crystal	symmetry	functional	remark	result
BaV2O6	P21/c	DFT-r2SCAN	-	mean Bader charge (Ba) 1.69 e; mean Bader charge (V) 2.30 e; mean Bader charge (O) -1.05 e
Zr3Pt12Ga	P4/mmm	DFT-r2SCAN	-	volume 15.9 Å³/atom
monoclinic LaO₆RaRuZn	Cm, monoclinic	r²SCAN shifted to the HSE06 gap	-	refractive index at long wavelengths 2.39; electronic permittivity 5.72; refractive index at 589 nm 2.56; birefringence at long wavelengths 0.025; birefringence at 589 nm 0.050; onset of direct absorption at 1 per μm 2.69 eV
monoclinic AgF₆RuTl	C2, monoclinic	r²SCAN shifted to the HSE06 gap	-	refractive index at 589 nm (along c) 1.71; refractive index at 589 nm (at 14° from b) 1.76; refractive index at 589 nm (at 14° from a) 1.76
monoclinic CeNa₅O₄	C2/m, monoclinic	r²SCAN+U	-	states at the Fermi level 0.079 per eV per atom
triclinic C₁₂H₁₃N₃O₅	P-1, triclinic	r²SCAN+rVV10	-	volume 8.8 Å³/atom
tetragonal Al₉HfY₂	P4/mmm, tetragonal	DFT-r2SCAN	-	plasma frequency 5.03 eV; rms Fermi velocity 8.65 ×10⁵ m/s; resistivity times mean free path 18.9 ×10⁻¹⁶ Ω m²; lowest plasma frequency 4.81 eV; highest plasma frequency 5.14 eV; resistivity times mean free path along best axis 17.5 ×10⁻¹⁶ Ω m²
orthorhombic B₄Cr₂MnMo	Pmm2, orthorhombic	DFT-r2SCAN	-	plasma frequency 2.34 eV; rms Fermi velocity 1.96 ×10⁵ m/s; resistivity times mean free path 19.1 ×10⁻¹⁶ Ω m²; lowest plasma frequency 1.78 eV; highest plasma frequency 2.71 eV; resistivity times mean free path along best axis 14.9 ×10⁻¹⁶ Ω m²
rhombohedral KLuO₈Se₂	R-3, rhombohedral	DFT-r2SCAN	-	electrons per atom (filled shells, K 3p) 6.0; band centre from the valence band top (filled shells, K 3p) -10.67 eV; electrons per atom (filled shells, Lu 5d) 1.1; band centre from the valence band top (filled shells, Lu 5d) -3.19 eV; electrons per atom (filled shells, Lu 4f) 14; band centre from the valence band top (filled shells, Lu 4f) -1.54 eV
cubic AuCaPt₄	F-43m, cubic	DFT-r2SCAN	-	reflectance (450 nm) 54 %; reflectance (550 nm) 55 %; reflectance (633 nm) 55 %; reflectance (650 nm) 58 %
Ni9GaAl2	P4/mmm	DFT-r2SCAN	metallic, and in good metals electrons carry most of the heat	bulk over shear modulus 2.07; longitudinal sound speed 6.38 km/s; transverse sound speed 3.46 km/s; mean sound speed 3.86 km/s; Debye temperature 517 K; minimum lattice thermal conductivity 1.5 W/(m K)
orthorhombic Ba₈Pt₅	Amm2, orthorhombic	DFT-r2SCAN	-	states at the Fermi level per eV per atom of its element (Ba 5d) 0.47; states at the Fermi level per eV per atom of its element (Pt 5d) 0.065
cubic NiSc₄Zn	F-43m, cubic	DFT-r2SCAN	-	electrons per atom (filled shells, Sc 3d) 1.9; band centre from the Fermi level (filled shells, Sc 3d) -1.27 eV; electrons per atom (filled shells, Ni 3d) 8.9; band centre from the Fermi level (filled shells, Ni 3d) -2.32 eV; electrons per atom (filled shells, Zn 3d) 9.9; band centre from the Fermi level (filled shells, Zn 3d) -7.08 eV
monoclinic MgNa₂O₈P₂Sr	C2/c, monoclinic	DFT-HSE06	-	calculated band gap 7.12 eV
Sn2Se3S	R-3m	DFT-HSE06	-	calculated least direct gap 1.14 eV; calculated band gap with spin-orbit coupling 1.02 eV; calculated least direct gap with spin-orbit coupling 1.02 eV
orthorhombic F₂K₅O₄V	Amm2, orthorhombic	DFT-r2SCAN	-	field gradient Vzz (V) -0.92 ×10²¹ V/m²; field gradient's asymmetry (V) 0.64; quadrupole coupling size (V) 1.15 MHz; highest NQR line (V) 0.236 MHz; field gradient Vzz (F) -1.33 ×10²¹ V/m²; field gradient's asymmetry (F) 0.70